Relaxed structures from a DFT study of these cases:
- a 2-atom Ta cluster on bare β-Si3N4(0001)
- a single Ta adatom on bare β-Si3N4(0001)
- a 3-atom Ta cluster on bare β-Si3N4(0001)
- a 4-atom Ta cluster on bare β-Si3N4(0001)
- a 5-atom Ta cluster on bare β-Si3N4(0001)
- a 6-atom Ta cluster on bare β-Si3N4(0001)

They can include metastable forms and reference structures, such as a clean host or a free molecule. Learned potentials proposed many of the starting structures, and made any amorphous part.

A slab (H18N60Si45Ta2), relaxed in PBEsol with the first 60 atoms held:
125
Lattice="13.1581 0 0 -6.5791 11.3953 0 0 0 25.8" pbc="T T F"
H 10.907 0.976 2
H 6.859 1.36 2
H 1.971 1.461 2
H 4.328 4.775 2
H 0.28 5.159 2
H 8.55 5.26 2
H -2.251 8.573 2
H 6.859 8.957 2
H 1.971 9.058 2
H 4.547 1.866 2.36
H -0.658 2.726 2.36
H 9.269 3.005 2.36
H -2.032 5.664 2.36
H 5.922 6.525 2.36
H 2.69 6.803 2.36
H 4.547 9.463 2.36
H -0.657 10.323 2.36
H -3.889 10.601 2.36
N 8.772 0 3.197
Si 10.487 0.212 3.197
Si 7.731 1.379 3.197
Si 1.52 2.207 3.197
N -0.204 2.392 3.197
N 4.609 2.426 3.197
N 8.752 2.779 3.197
N 2.193 3.798 3.197
Si 3.908 4.011 3.197
Si 1.152 5.177 3.197
Si 8.099 6.006 3.197
N -1.97 6.225 3.197
N 6.376 6.19 3.197
N 2.173 6.577 3.197
N -4.386 7.597 3.197
Si -2.672 7.809 3.197
Si 7.731 8.975 3.197
Si 1.52 9.804 3.197
N -0.204 9.989 3.197
N 4.609 10.023 3.197
N -4.406 10.375 3.197
N 4.386 0 4.649
N 10.985 1.02 4.649
N 1.97 1.372 4.649
N 6.782 1.406 4.649
Si 5.059 1.591 4.649
Si -1.152 2.42 4.649
Si 9.251 3.586 4.649
N -2.193 3.798 4.649
N 4.406 4.818 4.649
N 0.203 5.205 4.649
N 8.549 5.171 4.649
Si -1.52 5.39 4.649
Si 5.427 6.218 4.649
Si 2.672 7.384 4.649
N 4.386 7.597 4.649
N -2.173 8.617 4.649
N 1.97 8.969 4.649
N 6.782 9.003 4.649
Si 5.059 9.188 4.649
Si -1.152 10.017 4.649
Si -3.908 11.183 4.649
N 8.77 0.009 6.144
Si 10.503 0.207 6.123
Si 7.752 1.411 6.079
Si 1.506 2.191 6.11
N -0.221 2.381 6.103
N 4.655 2.428 6.111
N 8.744 2.832 6.128
Si 3.925 3.995 6.087
Si 1.158 5.187 6.085
Si 8.056 5.992 6.09
N -1.937 6.224 6.113
N 6.332 6.163 6.131
N 2.152 6.611 6.118
Si -2.687 7.788 6.069
Si 7.722 9.01 6.122
Si 1.517 9.804 6.085
N -0.208 9.927 6.104
N 4.625 10.014 6.103
N -4.38 10.375 6.098
N 2.2 3.792 6.155
N 8.735 7.591 6.158
N 2.055 1.347 7.522
N 6.808 1.366 7.544
N -2.291 8.66 7.513
Si -3.773 11.18 7.523
N -2.095 11.391 7.518
N 10.906 1.051 7.584
Si 5.088 1.596 7.618
Si -1.195 2.447 7.57
N -2.198 3.833 7.644
N 4.34 4.81 7.583
N 0.21 5.079 7.555
N 8.583 5.232 7.576
N 4.376 7.601 7.614
N 2.04 9.031 7.573
N 6.807 9.149 7.632
Si 5.009 9.203 7.622
Si -1.134 9.964 7.616
Si 9.243 3.605 7.666
Si -1.513 5.422 7.652
Si 5.403 6.209 7.664
Si 2.654 7.38 7.651
Si 7.899 1.467 8.828
Si 3.819 3.74 8.811
Si 1.393 5.164 8.778
Si 7.926 6.222 8.802
Si -2.746 7.633 8.79
Si 1.294 9.957 8.795
N -0.157 2.117 8.887
N -1.957 6.252 9.05
N 2.192 6.54 9.04
N 4.62 10.162 8.954
N -4.065 10.336 9.022
Si 1.544 1.995 9.096
N 4.592 2.339 9.059
N 8.786 2.789 9.078
N 6.337 6.259 9.067
Si 7.758 9.145 9.115
N -0.292 9.873 9.066
Ta 12.738 0.143 9.199
Si 10.37 0.3 9.204
N 2.161 3.705 9.302
N -4.402 7.655 9.3
N 2.054 11.394 9.347
Ta -4.877 11.178 10.561

A slab (H18N60Si45Ta2), relaxed in rev-vdW-DF2 with the first 60 atoms held:
125
Lattice="13.1581 0 0 -6.5791 11.3953 0 0 0 25.8" pbc="T T F"
H 10.907 0.976 2
H 6.859 1.36 2
H 1.971 1.461 2
H 4.328 4.775 2
H 0.28 5.159 2
H 8.55 5.26 2
H -2.251 8.573 2
H 6.859 8.957 2
H 1.971 9.058 2
H 4.547 1.866 2.36
H -0.658 2.726 2.36
H 9.269 3.005 2.36
H -2.032 5.664 2.36
H 5.922 6.525 2.36
H 2.69 6.803 2.36
H 4.547 9.463 2.36
H -0.657 10.323 2.36
H -3.889 10.601 2.36
N 8.772 0 3.197
Si 10.487 0.212 3.197
Si 7.731 1.379 3.197
Si 1.52 2.207 3.197
N -0.204 2.392 3.197
N 4.609 2.426 3.197
N 8.752 2.779 3.197
N 2.193 3.798 3.197
Si 3.908 4.011 3.197
Si 1.152 5.177 3.197
Si 8.099 6.006 3.197
N -1.97 6.225 3.197
N 6.376 6.19 3.197
N 2.173 6.577 3.197
N -4.386 7.597 3.197
Si -2.672 7.809 3.197
Si 7.731 8.975 3.197
Si 1.52 9.804 3.197
N -0.204 9.989 3.197
N 4.609 10.023 3.197
N -4.406 10.375 3.197
N 4.386 0 4.649
N 10.985 1.02 4.649
N 1.97 1.372 4.649
N 6.782 1.406 4.649
Si 5.059 1.591 4.649
Si -1.152 2.42 4.649
Si 9.251 3.586 4.649
N -2.193 3.798 4.649
N 4.406 4.818 4.649
N 0.203 5.205 4.649
N 8.549 5.171 4.649
Si -1.52 5.39 4.649
Si 5.427 6.218 4.649
Si 2.672 7.384 4.649
N 4.386 7.597 4.649
N -2.173 8.617 4.649
N 1.97 8.969 4.649
N 6.782 9.003 4.649
Si 5.059 9.188 4.649
Si -1.152 10.017 4.649
Si -3.908 11.183 4.649
N 8.77 0.008 6.141
Si 10.504 0.206 6.129
Si 7.752 1.411 6.084
Si 1.505 2.191 6.116
N -0.224 2.377 6.111
N 4.655 2.426 6.117
N 8.744 2.833 6.133
Si 3.926 3.994 6.092
Si 1.16 5.189 6.09
Si 8.057 5.992 6.094
N -1.933 6.221 6.121
N 6.331 6.165 6.137
N 2.152 6.615 6.126
Si -2.683 7.786 6.075
Si 7.723 9.008 6.127
Si 1.514 9.804 6.09
N -0.213 9.927 6.112
N 4.631 10.014 6.111
N -4.383 10.38 6.104
N 2.201 3.792 6.151
N 8.739 7.591 6.153
N 2.055 1.358 7.538
N -2.292 8.649 7.529
Si -3.782 11.186 7.532
N -2.101 11.391 7.53
N 10.893 1.052 7.597
N 6.811 1.367 7.553
Si 5.091 1.595 7.627
Si -1.197 2.44 7.583
N 4.341 4.809 7.592
N 0.22 5.081 7.568
N 8.582 5.235 7.585
N 4.376 7.603 7.625
N 2.03 9.037 7.586
N 6.813 9.123 7.644
Si 5.02 9.203 7.635
Si -1.141 9.96 7.627
Si 9.24 3.608 7.675
N -2.197 3.83 7.653
Si -1.502 5.417 7.663
Si 5.402 6.209 7.674
Si 2.651 7.39 7.663
Si 3.842 3.754 8.845
Si 1.383 5.179 8.814
Si 7.929 6.199 8.837
Si -2.728 7.627 8.821
Si 1.287 9.945 8.828
Si 7.879 1.479 8.86
N -0.157 2.124 8.909
N 4.628 10.16 8.974
N -4.093 10.343 9.026
Si 1.549 2.012 9.115
N 4.603 2.341 9.074
N 8.774 2.801 9.092
N -1.939 6.241 9.07
N 6.335 6.251 9.083
N 2.19 6.555 9.06
Si 7.755 9.127 9.139
N -0.303 9.873 9.085
Si 10.364 0.293 9.221
Ta 12.736 0.152 9.275
N 2.172 3.718 9.316
N -4.392 7.639 9.315
N 8.623 0.002 9.355
Ta -4.859 11.177 10.607

A slab (H18N60Si45Ta2, net moment 2 μB), relaxed in PBEsol with the first 60 atoms held:
125
Lattice="13.1581 0 0 -6.5791 11.3953 0 0 0 25.8" pbc="T T F"
H 10.907 0.976 2
H 6.859 1.36 2
H 1.971 1.461 2
H 4.328 4.775 2
H 0.28 5.159 2
H 8.55 5.26 2
H -2.251 8.573 2
H 6.859 8.957 2
H 1.971 9.058 2
H 4.547 1.866 2.36
H -0.658 2.726 2.36
H 9.269 3.005 2.36
H -2.032 5.664 2.36
H 5.922 6.525 2.36
H 2.69 6.803 2.36
H 4.547 9.463 2.36
H -0.657 10.323 2.36
H -3.889 10.601 2.36
N 8.772 0 3.197
Si 10.487 0.212 3.197
Si 7.731 1.379 3.197
Si 1.52 2.207 3.197
N -0.204 2.392 3.197
N 4.609 2.426 3.197
N 8.752 2.779 3.197
N 2.193 3.798 3.197
Si 3.908 4.011 3.197
Si 1.152 5.177 3.197
Si 8.099 6.006 3.197
N -1.97 6.225 3.197
N 6.376 6.19 3.197
N 2.173 6.577 3.197
N -4.386 7.597 3.197
Si -2.672 7.809 3.197
Si 7.731 8.975 3.197
Si 1.52 9.804 3.197
N -0.204 9.989 3.197
N 4.609 10.023 3.197
N -4.406 10.375 3.197
N 4.386 0 4.649
N 10.985 1.02 4.649
N 1.97 1.372 4.649
N 6.782 1.406 4.649
Si 5.059 1.591 4.649
Si -1.152 2.42 4.649
Si 9.251 3.586 4.649
N -2.193 3.798 4.649
N 4.406 4.818 4.649
N 0.203 5.205 4.649
N 8.549 5.171 4.649
Si -1.52 5.39 4.649
Si 5.427 6.218 4.649
Si 2.672 7.384 4.649
N 4.386 7.597 4.649
N -2.173 8.617 4.649
N 1.97 8.969 4.649
N 6.782 9.003 4.649
Si 5.059 9.188 4.649
Si -1.152 10.017 4.649
Si -3.908 11.183 4.649
N 8.757 0.019 6.141
Si 10.473 0.216 6.109
Si 7.734 1.422 6.093
Si 1.53 2.218 6.109
N -0.21 2.374 6.105
N 4.659 2.406 6.13
N 8.745 2.832 6.129
N 2.217 3.802 6.14
Si 3.943 3.986 6.094
Si 1.159 5.184 6.083
Si 8.059 5.987 6.094
N -1.917 6.24 6.112
N 6.333 6.157 6.13
N 2.133 6.615 6.111
N 8.763 7.575 6.14
Si -2.669 7.8 6.083
Si 7.734 8.962 6.109
Si 1.51 9.807 6.083
N -0.217 9.935 6.112
N 4.628 10.027 6.105
N -4.419 10.39 6.105
N 11.043 1.017 7.535
N 1.938 1.324 7.535
N 0.208 5.055 7.546
N -2.306 8.688 7.546
N 2.097 9.048 7.546
N 6.756 9.055 7.535
N 6.832 1.346 7.585
Si -1.185 2.513 7.593
N -2.21 3.863 7.622
N 4.328 4.805 7.585
N 8.577 5.245 7.585
Si -1.504 5.442 7.648
Si 2.618 7.372 7.648
N 4.339 7.55 7.622
Si 4.995 9.113 7.593
Si -1.114 9.977 7.648
Si -3.811 11.165 7.593
N -2.129 11.378 7.622
Si 5.101 1.589 7.668
Si 9.232 3.623 7.668
Si 5.404 6.184 7.668
Ta 0 0 7.765
Si 8.02 1.409 8.822
Si 3.789 3.746 8.822
Si 1.375 5.188 8.786
Si 7.928 6.242 8.822
Si -2.774 7.61 8.786
Si 1.398 9.993 8.786
N -0.189 2.038 8.876
N 4.908 10.213 8.876
N -4.721 10.54 8.876
N -1.922 6.266 9.048
N 2.113 6.598 9.048
N -0.191 9.927 9.047
N 4.572 2.358 9.065
N 8.829 2.781 9.065
N 6.335 6.256 9.065
Si 10.682 0.294 9.256
Si 1.493 1.998 9.256
N 2.138 3.746 9.303
N -4.405 7.671 9.303
Si 7.562 9.103 9.257
N 2.266 11.374 9.303
Ta 0 0.001 10.143

A slab (H18N60Si45Ta2, net moment 2 μB), relaxed in rev-vdW-DF2 with the first 60 atoms held:
125
Lattice="13.1581 0 0 -6.5791 11.3953 0 0 0 25.8" pbc="T T F"
H 10.907 0.976 2
H 6.859 1.36 2
H 1.971 1.461 2
H 4.328 4.775 2
H 0.28 5.159 2
H 8.55 5.26 2
H -2.251 8.573 2
H 6.859 8.957 2
H 1.971 9.058 2
H 4.547 1.866 2.36
H -0.658 2.726 2.36
H 9.269 3.005 2.36
H -2.032 5.664 2.36
H 5.922 6.525 2.36
H 2.69 6.803 2.36
H 4.547 9.463 2.36
H -0.657 10.323 2.36
H -3.889 10.601 2.36
N 8.772 0 3.197
Si 10.487 0.212 3.197
Si 7.731 1.379 3.197
Si 1.52 2.207 3.197
N -0.204 2.392 3.197
N 4.609 2.426 3.197
N 8.752 2.779 3.197
N 2.193 3.798 3.197
Si 3.908 4.011 3.197
Si 1.152 5.177 3.197
Si 8.099 6.006 3.197
N -1.97 6.225 3.197
N 6.376 6.19 3.197
N 2.173 6.577 3.197
N -4.386 7.597 3.197
Si -2.672 7.809 3.197
Si 7.731 8.975 3.197
Si 1.52 9.804 3.197
N -0.204 9.989 3.197
N 4.609 10.023 3.197
N -4.406 10.375 3.197
N 4.386 0 4.649
N 10.985 1.02 4.649
N 1.97 1.372 4.649
N 6.782 1.406 4.649
Si 5.059 1.591 4.649
Si -1.152 2.42 4.649
Si 9.251 3.586 4.649
N -2.193 3.798 4.649
N 4.406 4.818 4.649
N 0.203 5.205 4.649
N 8.549 5.171 4.649
Si -1.52 5.39 4.649
Si 5.427 6.218 4.649
Si 2.672 7.384 4.649
N 4.386 7.597 4.649
N -2.173 8.617 4.649
N 1.97 8.969 4.649
N 6.782 9.003 4.649
Si 5.059 9.188 4.649
Si -1.152 10.017 4.649
Si -3.908 11.183 4.649
N 8.759 0.019 6.139
Si 10.474 0.217 6.115
Si 7.735 1.423 6.098
Si 1.529 2.216 6.115
N -0.212 2.374 6.111
N 4.659 2.404 6.135
N 8.746 2.833 6.135
N 2.216 3.8 6.139
Si 3.944 3.985 6.099
Si 1.159 5.185 6.088
Si 8.058 5.988 6.098
N -1.915 6.239 6.118
N 6.331 6.158 6.135
N 2.134 6.617 6.118
N 8.762 7.576 6.139
Si -2.668 7.799 6.088
Si 7.733 8.963 6.115
Si 1.509 9.807 6.088
N -0.219 9.934 6.118
N 4.629 10.025 6.111
N -4.418 10.392 6.111
N 11.041 1.016 7.55
N 1.938 1.326 7.55
N 6.758 9.054 7.55
N 6.836 1.348 7.594
Si -1.188 2.515 7.604
N -2.212 3.865 7.628
N 4.328 4.801 7.594
N 0.216 5.061 7.559
N 8.573 5.247 7.594
N 4.338 7.547 7.628
N -2.305 8.678 7.559
N 2.088 9.052 7.559
Si 4.995 9.109 7.604
Si -3.808 11.167 7.604
N -2.126 11.378 7.628
Si 5.107 1.589 7.678
Si 9.228 3.628 7.678
Si -1.496 5.442 7.658
Si 5.402 6.178 7.678
Si 2.614 7.379 7.658
Si -1.118 9.97 7.658
Ta -0.001 0 7.791
Si 1.365 5.2 8.821
Si -2.758 7.613 8.821
Si 1.393 9.977 8.821
Si 8 1.421 8.856
N -0.189 2.064 8.895
Si 3.81 3.757 8.856
Si 7.928 6.218 8.856
N 4.886 10.2 8.894
N -4.698 10.527 8.895
N 4.584 2.359 9.081
N 8.823 2.791 9.081
N 6.33 6.246 9.081
N -1.911 6.262 9.066
N 2.112 6.61 9.066
N -0.201 9.92 9.066
Si 10.669 0.284 9.285
Si 1.49 2.014 9.284
N 2.15 3.759 9.32
N -4.399 7.654 9.32
Si 7.578 9.098 9.285
N 2.249 11.378 9.32
Ta 0.001 0.001 10.183

A slab (H18N60Si45Ta3, net moment 1 μB), relaxed in r2SCAN+rVV10 with the first 60 atoms held:
126
Lattice="13.1581 0 0 -6.5791 11.3953 0 0 0 25.8" pbc="T T F"
H 10.907 0.976 2
H 6.859 1.36 2
H 1.971 1.461 2
H 4.328 4.775 2
H 0.28 5.159 2
H 8.55 5.26 2
H -2.251 8.573 2
H 6.859 8.957 2
H 1.971 9.058 2
H 4.547 1.866 2.36
H -0.658 2.726 2.36
H 9.269 3.005 2.36
H -2.032 5.664 2.36
H 5.922 6.525 2.36
H 2.69 6.803 2.36
H 4.547 9.463 2.36
H -0.657 10.323 2.36
H -3.889 10.601 2.36
N 8.772 0 3.197
Si 10.487 0.212 3.197
Si 7.731 1.379 3.197
Si 1.52 2.207 3.197
N -0.204 2.392 3.197
N 4.609 2.426 3.197
N 8.752 2.779 3.197
N 2.193 3.798 3.197
Si 3.908 4.011 3.197
Si 1.152 5.177 3.197
Si 8.099 6.006 3.197
N -1.97 6.225 3.197
N 6.376 6.19 3.197
N 2.173 6.577 3.197
N -4.386 7.597 3.197
Si -2.672 7.809 3.197
Si 7.731 8.975 3.197
Si 1.52 9.804 3.197
N -0.204 9.989 3.197
N 4.609 10.023 3.197
N -4.406 10.375 3.197
N 4.386 0 4.649
N 10.985 1.02 4.649
N 1.97 1.372 4.649
N 6.782 1.406 4.649
Si 5.059 1.591 4.649
Si -1.152 2.42 4.649
Si 9.251 3.586 4.649
N -2.193 3.798 4.649
N 4.406 4.818 4.649
N 0.203 5.205 4.649
N 8.549 5.171 4.649
Si -1.52 5.39 4.649
Si 5.427 6.218 4.649
Si 2.672 7.384 4.649
N 4.386 7.597 4.649
N -2.173 8.617 4.649
N 1.97 8.969 4.649
N 6.782 9.003 4.649
Si 5.059 9.188 4.649
Si -1.152 10.017 4.649
Si -3.908 11.183 4.649
N 8.766 0.025 6.102
Si 10.496 0.148 6.097
Si 7.74 1.397 6.085
Si 1.547 2.22 6.061
N -0.179 2.376 6.052
N 4.664 2.426 6.126
N 8.738 2.827 6.115
N 2.208 3.804 6.123
Si 3.935 4.002 6.084
Si 1.168 5.206 6.094
Si 8.054 6.029 6.063
N -1.995 6.205 6.075
N 6.332 6.159 6.122
N 2.157 6.617 6.125
N 8.75 7.614 6.126
Si -2.683 7.814 6.112
Si 7.72 9.021 6.097
Si 1.515 9.819 6.098
N -0.215 9.995 6.105
N 4.651 9.989 6.117
N -4.41 10.431 6.128
Si -1.147 2.274 7.435
N 10.947 0.99 7.511
N 0.169 5.096 7.479
N 8.618 5.25 7.527
Si -1.52 5.348 7.489
N 2.118 9.09 7.507
N 4.432 0.018 7.644
N 1.988 1.445 7.561
N 6.861 1.456 7.619
Si 9.204 3.643 7.577
N 4.276 4.878 7.558
Si 2.623 7.453 7.621
N -2.207 8.611 7.555
N 6.794 8.93 7.57
Si -1.143 9.99 7.605
Si 5.094 1.621 7.675
N 10.976 3.726 7.683
Si 5.408 6.224 7.667
N 4.349 7.586 7.711
Si 5.032 9.215 7.71
Si -3.883 11.206 7.66
Si 8.072 1.447 8.819
Si 1.365 2.435 8.776
Si 3.763 3.829 8.779
Si 7.969 6.232 8.781
Si -5.194 9.057 8.809
N -0.273 2.364 8.934
N -2.081 6.143 8.886
N -0.092 9.737 8.931
N 4.537 2.447 9.034
N 6.387 6.15 9.027
N 1.678 6.792 8.971
N -4.402 10.434 9.046
N 8.96 2.838 9.074
Si 0.845 5.263 9.105
Si -2.475 7.854 9.145
Si 1.649 9.823 9.058
N 4.653 10.086 9.065
Si 10.679 0.243 9.165
N 8.834 0.052 9.281
N 2.098 3.894 9.259
N -4.333 7.63 9.267
Ta 11.125 3.037 9.789
Ta 0.266 7.938 9.872
Ta -1.382 5.417 10.533

A slab (H18N60Si45Ta3, net moment 1 μB), relaxed in r2SCAN+rVV10 with the first 60 atoms held:
126
Lattice="13.1581 0 0 -6.5791 11.3953 0 0 0 25.8" pbc="T T F"
H 10.907 0.976 2
H 6.859 1.36 2
H 1.971 1.461 2
H 4.328 4.775 2
H 0.28 5.159 2
H 8.55 5.26 2
H -2.251 8.573 2
H 6.859 8.957 2
H 1.971 9.058 2
H 4.547 1.866 2.36
H -0.658 2.726 2.36
H 9.269 3.005 2.36
H -2.032 5.664 2.36
H 5.922 6.525 2.36
H 2.69 6.803 2.36
H 4.547 9.463 2.36
H -0.657 10.323 2.36
H -3.889 10.601 2.36
N 8.772 0 3.197
Si 10.487 0.212 3.197
Si 7.731 1.379 3.197
Si 1.52 2.207 3.197
N -0.204 2.392 3.197
N 4.609 2.426 3.197
N 8.752 2.779 3.197
N 2.193 3.798 3.197
Si 3.908 4.011 3.197
Si 1.152 5.177 3.197
Si 8.099 6.006 3.197
N -1.97 6.225 3.197
N 6.376 6.19 3.197
N 2.173 6.577 3.197
N -4.386 7.597 3.197
Si -2.672 7.809 3.197
Si 7.731 8.975 3.197
Si 1.52 9.804 3.197
N -0.204 9.989 3.197
N 4.609 10.023 3.197
N -4.406 10.375 3.197
N 4.386 0 4.649
N 10.985 1.02 4.649
N 1.97 1.372 4.649
N 6.782 1.406 4.649
Si 5.059 1.591 4.649
Si -1.152 2.42 4.649
Si 9.251 3.586 4.649
N -2.193 3.798 4.649
N 4.406 4.818 4.649
N 0.203 5.205 4.649
N 8.549 5.171 4.649
Si -1.52 5.39 4.649
Si 5.427 6.218 4.649
Si 2.672 7.384 4.649
N 4.386 7.597 4.649
N -2.173 8.617 4.649
N 1.97 8.969 4.649
N 6.782 9.003 4.649
Si 5.059 9.188 4.649
Si -1.152 10.017 4.649
Si -3.908 11.183 4.649
N 8.784 0.008 6.13
Si 10.496 0.201 6.08
Si 7.734 1.404 6.081
Si 1.498 2.192 6.081
N -0.23 2.353 6.117
N 4.651 2.412 6.112
N 8.757 2.805 6.107
N 2.194 3.786 6.127
Si 3.936 3.973 6.113
Si 1.154 5.146 6.063
Si 8.1 6.004 6.109
N -1.927 6.207 6.119
N 6.365 6.206 6.1
N 2.163 6.558 6.054
N -4.373 7.599 6.127
Si -2.639 7.791 6.084
Si 7.768 9.002 6.065
Si 1.475 9.821 6.104
N -0.234 9.97 6.112
N 4.649 10.012 6.108
N -4.42 10.422 6.117
Si 2.582 7.424 7.441
N 6.795 1.321 7.534
N 2.049 1.443 7.542
N 4.352 4.848 7.54
Si 5.413 6.18 7.544
N -2.238 8.642 7.539
N 6.815 8.931 7.547
N 1.989 9.002 7.529
N 4.399 0.002 7.623
N 10.983 0.941 7.596
Si 9.253 3.587 7.637
N -2.175 3.773 7.6
N 0.261 5.193 7.56
N 8.563 5.201 7.571
Si -1.504 5.369 7.645
Si 5.121 9.2 7.566
Si -3.886 11.214 7.647
Si 5.056 1.608 7.669
Si -1.139 2.387 7.664
N 4.362 7.606 7.686
Si -1.126 10.02 7.678
Si 7.931 1.409 8.783
Si 1.418 2.407 8.786
Si 1.407 5.216 8.801
Si -2.674 7.606 8.802
Si -5.161 9.043 8.784
Si 3.768 11.341 8.811
N -0.171 2.405 9.031
N 4.659 2.47 9.029
N 8.779 2.755 9.014
N -1.949 6.192 9.038
N 6.402 6.247 8.971
N 2.202 6.661 8.967
N 4.497 9.863 9.03
N -4.426 10.438 9.04
Si 4.098 4.014 9.131
Si 8.115 5.961 9.069
N -0.217 9.878 9.057
N -4.35 7.61 9.244
Si 1.406 9.659 9.158
N 2.24 3.838 9.288
N 2.149 11.362 9.274
Ta 3.542 8.011 9.793
Ta 5.325 5.967 10.573
Ta 4.599 7.889 12.118

A slab (H18N60Si45Ta3, net moment 1 μB), relaxed in r2SCAN+rVV10 with the first 60 atoms held:
126
Lattice="13.1581 0 0 -6.5791 11.3953 0 0 0 25.8" pbc="T T F"
H 10.907 0.976 2
H 6.859 1.36 2
H 1.971 1.461 2
H 4.328 4.775 2
H 0.28 5.159 2
H 8.55 5.26 2
H -2.251 8.573 2
H 6.859 8.957 2
H 1.971 9.058 2
H 4.547 1.866 2.36
H -0.658 2.726 2.36
H 9.269 3.005 2.36
H -2.032 5.664 2.36
H 5.922 6.525 2.36
H 2.69 6.803 2.36
H 4.547 9.463 2.36
H -0.657 10.323 2.36
H -3.889 10.601 2.36
N 8.772 0 3.197
Si 10.487 0.212 3.197
Si 7.731 1.379 3.197
Si 1.52 2.207 3.197
N -0.204 2.392 3.197
N 4.609 2.426 3.197
N 8.752 2.779 3.197
N 2.193 3.798 3.197
Si 3.908 4.011 3.197
Si 1.152 5.177 3.197
Si 8.099 6.006 3.197
N -1.97 6.225 3.197
N 6.376 6.19 3.197
N 2.173 6.577 3.197
N -4.386 7.597 3.197
Si -2.672 7.809 3.197
Si 7.731 8.975 3.197
Si 1.52 9.804 3.197
N -0.204 9.989 3.197
N 4.609 10.023 3.197
N -4.406 10.375 3.197
N 4.386 0 4.649
N 10.985 1.02 4.649
N 1.97 1.372 4.649
N 6.782 1.406 4.649
Si 5.059 1.591 4.649
Si -1.152 2.42 4.649
Si 9.251 3.586 4.649
N -2.193 3.798 4.649
N 4.406 4.818 4.649
N 0.203 5.205 4.649
N 8.549 5.171 4.649
Si -1.52 5.39 4.649
Si 5.427 6.218 4.649
Si 2.672 7.384 4.649
N 4.386 7.597 4.649
N -2.173 8.617 4.649
N 1.97 8.969 4.649
N 6.782 9.003 4.649
Si 5.059 9.188 4.649
Si -1.152 10.017 4.649
Si -3.908 11.183 4.649
N -0.176 2.382 6.049
N 8.766 0.025 6.108
Si 10.495 0.151 6.088
Si 7.734 1.394 6.085
Si 1.553 2.202 6.104
N 4.667 2.424 6.124
N 8.732 2.824 6.112
N 2.213 3.794 6.115
Si 3.931 3.998 6.082
Si 1.176 5.187 6.087
Si 8.051 6.029 6.061
N -2.009 6.203 6.071
N 6.33 6.156 6.124
N 2.156 6.611 6.117
N 8.748 7.614 6.133
Si -2.686 7.815 6.111
Si 7.723 9.026 6.096
Si 1.516 9.817 6.095
N -0.214 9.985 6.108
N 4.652 9.993 6.119
N -4.397 10.419 6.125
Si -1.115 2.287 7.441
N 10.956 1.003 7.5
N 0.16 5.099 7.46
N 8.606 5.239 7.528
Si -1.517 5.341 7.467
N 2.132 9.087 7.5
N 4.44 0.009 7.649
N 1.951 1.415 7.587
N 6.857 1.448 7.622
Si 9.203 3.636 7.567
N 4.264 4.877 7.552
Si 2.63 7.442 7.602
N -2.193 8.589 7.568
N 6.792 8.935 7.572
Si -1.142 9.983 7.607
Si 5.078 1.625 7.678
N 10.966 3.727 7.672
Si 5.395 6.209 7.665
N 4.352 7.586 7.71
Si 5.034 9.211 7.703
Si -3.886 11.217 7.661
Si 8.066 1.45 8.813
Si 3.7 3.823 8.762
Si 7.947 6.213 8.776
Si -5.188 9.037 8.803
N -2.067 6.129 8.883
N 1.677 6.777 8.94
N -0.075 9.698 8.927
N -0.3 2.385 8.963
N 4.53 2.468 9.019
N 6.37 6.144 9.031
N -4.341 10.375 9.039
Si 10.655 0.238 9.099
Si 1.431 2.202 9.08
N 8.971 2.829 9.067
Si 0.871 5.213 9.07
Si -2.514 7.833 9.141
Si 1.676 9.809 9.054
N 4.633 10.087 9.061
N 2.062 3.889 9.231
N 8.84 0.056 9.28
N -4.343 7.598 9.269
Ta 11.155 3.016 9.756
Ta 0.296 7.911 9.842
Ta -1.36 5.481 10.534
